At the r2SCAN+rVV10 level, a metal-ferroelectric-metal stack of (111)-oriented Pca2_1 Hf0.5Zr0.5O2 and Pt(111) electrodes at zero bias (6 cation planes thick, ordered alloy, fcc Pt strained to fit the film, abrupt single-domain model, polarization counted from cubic fluorite, with Nb in place of all the outermost cations and 1/2 O added for each outermost cation at its top interface, polarized away from the top interface) (remark: not checked against measurements; an electrode reconstructed) shows an out-of-plane electric field in the film (negative if it opposes the polarization) of 3.3 MV/cm. According to LC-ωPBE-D3(BJ)/SMD//B3LYP-D4 with no outer waters, the aqueous conversion of [Cu(C2H3O2)3(H2O)2]⁻ (square pyramidal, doublet, ligand bound by 3 carboxyl O) to [Cu(C2H3O2)3(H2O)]⁻ (square pyramidal, doublet, ligand bound by 4 carboxyl O) (balanced by liquid water; ligand, in any protonation state: acetate) (remark: not checked against measurements) has a standard Gibbs energy change at 25 °C of -5.5 kJ/mol. At the rev-vdW-DF2 level, the Langmuir–Hinshelwood step SiH4* + F* → SiH3* + HF* on F-precovered (15.7 F per nm²), Si-terminated TaSi2(10-12) (1.53 nm² cell) (remark: this method missed its lab check on clean surfaces' barriers; the layer has a lower arrangement that the search missed; the surface itself rearranges; the layer rearranges into a lower form than its reference; the search may have missed a lower arrangement of the layer; may include a further rebuilding of the surface; a lower path, on which other bonds change too, may exist; it binds differently on the clean surface) shows an energy of the transition state less that on the clean surface, both relative to the gas of 1.25 eV. At the r2SCAN level, the carbon-carbon pair (C_B–C_N) in h-BN in P6_3/mmc, no. 194 (at the measured lattice, charge -1, C2v symmetry, atom: one of the defect's two C, with 1 C and 2 N as neighbours) shows a single-atom (Einstein) wavenumber (stiffest axis, with all other atoms held) of 1191 cm-1, a single-atom (Einstein) wavenumber (middle axis, with all other atoms held) of 1066 cm-1 and a single-atom (Einstein) wavenumber (softest axis, with all other atoms held) of 329 cm-1. At the DD-PBE0 on HSE06 geometries level, Si on Ge's site next to Y on Ge's site in alpha-quartz GeO2 in P3121 (charge 0, spin 1/2, about C1 symmetry, nucleus: Si with 4 O at 1.58 to 1.64 Å, part of the defect, 3.66 Å from the atom with the most spin) (remark: a lower, rearranged state exists) shows a net spin on the atom (in its Voronoi cell) of 0.000 electrons. At the r2SCAN+rVV10 with spin–orbit coupling level, free-standing WSi2N4 monolayer with an N adatom (remark: an unsure charge correction; such values missed their lab check) shows a transition level above valence band (-1/-2) of 2.46 eV, a transition level below conduction band (-1/-2) of -0.23 eV and a transition level relative to the vacuum level (-1/-2) of -2.76 eV. According to rev-vdW-DF2, the reaction Al(CH3CH(CH2)CH3)2(Cp)* → Al(CH3CH(CH2)CH3)2* + (Cp)* on Al/Cu-terminated θ-CuAl2(101) (remark: this method puts whole depositions too far uphill) has a reaction energy (each species adsorbed separately) of -0.22 eV. At the HISS + one-dimensional multiphonon theory with HSE06 coupling level, La on Hf's site in HfZrO4 in Pc (net spin 2 μB at charge +1 and 1 μB at charge 0) (remark: the same atoms are lower as another defect; the host also self-traps holes; from an extrapolated curve; near or past the s-wave limit, so it only shows fast capture; such values missed their lab check badly, and real capture can be far faster) shows a direct multiphonon capture cross-section at 300 K (hole capture at charge 0) of 2.8e-14 cm². According to r2SCAN, a freestanding [0001]-oriented nanowire, 0.98 nm in diameter, of Al3Ir in P6_3/mmc, no. 194 (38 atoms per repeat, as Al28Ir10, 300 K, current along the wire) (remark: not checked against measurements; partly reconstructed from the ideal cut; magnetic here, unlike the bulk, perhaps spuriously; another spin state competes) has a ballistic conductance (Fermi level shifted by -0.2 eV) of 3.68 G₀, a ballistic conductance (Fermi level shifted by -0.1 eV) of 5.28 G₀, a ballistic conductance (Fermi level shifted by +0.1 eV) of 4.18 G₀ and a ballistic conductance (Fermi level shifted by +0.2 eV) of 4.22 G₀. According to RPBE//rev-vdW-DF2, SiH2Cl on silicon-terminated tetragonal MoSi2(112) with a pre-existing (CH3)3CN coverage of 2.4 per nm² (1.65 nm² cell) (remark: the same calculation in rev-vdW-DF2 missed its lab check on clean surfaces) has a formation energy (against SiH4(g), HCl(g) and H2(g)) of -0.36 eV. At the BEEF-vdW on rev-vdW-DF2 geometries level, an ordered monolayer of the alkyne C14H26 (R-C≡CH → RCC* + ½ H2, R = dodecyl) on clean Rh(111) (5.36 molecules per nm², 1 per cell) (remark: this kind of calculation missed its lab check; such changes were mostly too negative) shows a change in work function on coating of -1.33 eV. According to rev-vdW-DF2, Al(CH3)2/Cl-covered γ-TiAl(110) (Al-terminated, 8.8 Cl/nm²) (1.37 nm² cell) (remark: the surface itself rearranges; the layer rearranges into a lower form than its reference; the search may have missed a lower arrangement of the layer; may include a further rebuilding of the surface; the layer is metastable) has a net Bader charge on the adsorbate of 0.85 e, a work function change on adsorption of -0.10 eV and a highest harmonic wavenumber of the adsorbate of 3019 cm-1. According to rev-vdW-DF2, CH3OH on the hfac-covered Ru(0001) surface (1.3 hfac nm⁻²) (1.59 nm² cell, hfac: hexafluoroacetylacetonate) (remark: this method missed its lab check on clean surfaces; the clean surface's cell may differ in width) has a change in adsorption energy from the clean surface (positive if weaker) of -0.43 eV. According to HISS, Sn on Ti's site in anatase TiO2 in I41/amd (net spin 1 μB at charge +1 and 0 μB at charge 0) (remark: such values missed their lab check) has a relaxation energy (charge +1, from the geometry of charge 0) of 1.40 eV, a Huang Rhys factor (charge +1, from the geometry of charge 0) of 31, an effective phonon energy (charge +1, along the +1/0 configuration coordinate) of 41 meV, a relaxation energy (charge 0, from the geometry of charge +1) of 1.52 eV, a Huang Rhys factor (charge 0, from the geometry of charge +1) of 31 and an effective phonon energy (charge 0, along the +1/0 configuration coordinate) of 44 meV. According to B3LYP-D4/C-PCM, the third transition state in the aqueous cleavage of the Zn-O bond of Zn(OH)(H2O)2-OGa(OH)2(H2O) (a cluster model of an oxide of In, Ga, Zn or Sn, such as IGZO or ITO) by oxalic acid (3 further explicit waters, etchant at 1 mol/L, a path on which the metal first binds the new group; at this point: Zn-O breaks) has a Zn-O distance (bond to the leaving group) of 2.750 Å and a magnitude of the imaginary frequency of 89 cm-1. According to PBEsol, an isolated Ag atom adsorbed on diamond(111) capped by a full monolayer of H, one per top C atom (remark: the same calculation in r2SCAN+rVV10 missed its lab check on metal adatoms) has an adsorption energy from the free atom (negative if bound) of -0.286 eV. According to r2SCAN, Au on Zn's site in zinc-blende ZnSe in F-43m (in its lowest form at each charge) (remark: not checked against measurements) has a transition level above valence band (0/-1) of 0.52 eV, a pressure coefficient of the transition level's height above the valence band (0/-1) of 0 meV/GPa and a pressure coefficient of the transition level's depth below the conduction band (0/-1) of 66 meV/GPa. Experimentally, ZnSe (F-43m) has a defect level above the valence band of 550 meV (for Au, acceptor, approximate value, photoluminescence). At the r2SCAN+rVV10 level, layered hexagonal AlN co-doped with 16.7 cat% In and 16.7 cat% La, held flat (stress-free, one quasi-random Al32In8La8N48 cell) shows an effective coordination number of Al of 3.9, a mean bond length of Al of 1.936 Å, an effective coordination number of In of 4.2, a mean bond length of In of 2.178 Å, an effective coordination number of La of 4.4 and a mean bond length of La of 2.357 Å. At the r2SCAN-D4//ωB97X-D3(BJ) level, gaseous CoH(cod) (name: (1,5-cyclooctadiene)hydridocobalt) (remark: not checked against measurements) shows an anion vertical detachment energy of 0.87 eV. According to LC-ωPBE-D3(BJ)/SMD//B3LYP-D4, the aqueous reaction NH2OH + GeH(OH)(SiH3)2 → GeH(OH)(ONH2)(SiH3) + SiH4 (undissociated molecules at 1 mol/L in pure water, no explicit solvent) (remark: checked against only a few measurements) has a Gibbs energy of reaction at 25 °C of -16.0 kJ/mol. According to LAK with a full core hole on r2SCAN geometries, an O atom (of a hydroxyl; neighbours Zn at 2.02 Å (which has 4 O), Zn at 2.11 Å (5 O), Zn at 2.12 Å (4 O); H at 0.968 Å; 0.97 Å from the defect) at interstitial H (charge +1; as a hydroxyl; nearest metals Zn at 2.3 Å, Zn at 2.4 Å, Zn at 2.5 Å, Zn at 2.7 Å and Zn at 2.7 Å) in amorphous gallium-zinc oxide (1:5 Ga:Zn) (remark: such values missed their lab check; a learned potential made the glass; includes a lasting rearrangement of the glass) has a shift of the onset of the O K-edge absorption (relative to the same atom without the defect) of 1.71 eV and a shift of the centroid of the O K-edge absorption (relative to the same atom without the defect) of 0.62 eV. According to B3LYP-D4/C-PCM, the intermediate (INT) along the aqueous-phase pathway for Si–O bond breaking by the HF2⁻ anion in the Si(OH)2F-OSi(OH)3 cluster model of SiO2 (4 further explicit waters, etchant at 1 mol/L, associative path; at this point: adduct) has a Si-O distance (bond to the leaving group) of 1.658 Å. According to PBEsol, randomly placed interstitial C atoms in RhSi in Pnma (6.0 per 100 lattice sites) (remark: the interstitials may not be on their most stable site; a cell changed shape, which a film might not allow) has a density of states at the Fermi level of 0.29 states/(eV atom). According to ωB97M-V/SMD//B3LYP-D4, the third transition state in the aqueous cleavage of the Si-N bond of Si(NH2)3-NH2 (a cluster model of silicon nitride) by OH⁻ (4 further explicit waters, etchant at 1 mol/L, associative path; at this point: Si-N breaks) has a Si-N Wiberg bond order (bond to the leaving group) of 0.22, an intrinsic atomic orbital charge on the central Si of 1.73 e and an intrinsic atomic orbital charge on the leaving N of -0.80 e. According to r2SCAN on r2SCAN+rVV10 geometries, a Si atom (bonded to 3 I, and to O of the surface) of intact adsorbed SiI4 on hydroxylated m-HfO2(-111) with terminal and bridging OH coverages of 2.3 and 2.3 nm⁻² (coverage 0.76 per nm²) (remark: partly dissociated, with a bond stretched by over 18%; at best metastable, as a reacted form is lower) has a Bader charge of Si (ground state) of 2.10 e, a Bader charge of Si (with the core hole, counting its charge) of 1.04 e and an adsorbate's gain of Bader electrons with the core hole (which overstates the charge transfer) of 0.29. According to r2SCAN ΔSCF on r2SCAN+rVV10 geometries, a surface Ru atom (bonded to 6 Al and 4 Ru, and to N of the adsorbate; 0.1 Å above the adsorbate-free surface's top heavy atom) beside intact adsorbed EtNH2 on bare RuAl(110) (coverage 1.00 per nm²) (remark: its lab check passed, but had no case like this) has a core-level Ru 3d5/2 binding-energy shift (relative to the substrate's own line) of 0.21 eV, an initial-state part of the Ru 3d5/2 shift (relative to the substrate's own line) of 0.33 eV and a final-state (screening) part of the Ru 3d5/2 shift (relative to the substrate's own line) of -0.12 eV. According to HSE06+rVV10 on r2SCAN+rVV10 geometries, single Ca atom on unsupported 1H-phase MoSe2 monolayer with a pore left by removing one Mo and its full shell of six Se (remark: not checked against measurements; the empty opening is metastable; assumes that the spin changes freely; leaving the opening costs more) has a barrier to pass through the sheet from where it lands of 0.20 eV. According to r2SCAN with semicore states, a Ga atom (bonded to 4 O at 1.83 to 1.89 Å) in amorphous gallium-zinc oxide (1:1 Ga:Zn) (defect-free, quenched sample 5) (remark: such values missed their lab check; a learned potential made the glass) has a quadrupole coupling C_Q of ⁷¹Ga of 24.6 MHz. According to ωB97M-V//ωB97X-D3(BJ), the protolytic elimination of HCl from ZrCl4 + CH3SH to form Zr(CH3S)Cl3 in the gas phase has a Eckart tunneling factor at the highest transition state (100 °C) of 1, a Eckart tunneling factor at the highest transition state (200 °C) of 1, a Eckart tunneling factor at the highest transition state (300 °C) of 1 and a Eckart tunneling factor at the highest transition state (400 °C) of 1. At the binary-encounter-Bethe (BEB) theory on G0W0 levels//ωB97X-D3(BJ) level, gaseous RhCl3 (name: rhodium trichloride) (remark: not checked against measurements; a ground state's spin is unsure) shows a total electron-impact ionization cross section at 12 eV of 0.470 Å², a total electron-impact ionization cross section at 15 eV of 2.46 Å², a total electron-impact ionization cross section at 20 eV of 6.28 Å², a total electron-impact ionization cross section at 30 eV of 11.2 Å², a total electron-impact ionization cross section at 50 eV of 15.0 Å² and a total electron-impact ionization cross section at 70 eV of 15.8 Å². At the rev-vdW-DF2 level, the reaction CH3CH2OH* → CH2CH2OH* + H* on Ir(111) precovered with 1.9 (MeCp) per nm² (1.61 nm² cell) (remark: this method missed its lab check on clean surfaces' barriers; it binds differently on the clean surface; the clean surface's cell may differ in width) shows an energy of the transition state less that on the clean surface, both relative to the gas of 0.37 eV. According to PBEsol, a cluster of 6 Bi atoms on the clean β-Si3N4(0001) surface (unreacted with the surface) (remark: the same calculation in r2SCAN+rVV10 missed its lab check; a larger cell may hold a lower, longer shape; the surface is metastable, as it has a lower form) has an energy of the heaped or upright form less the flat-lying form of 1.58 eV.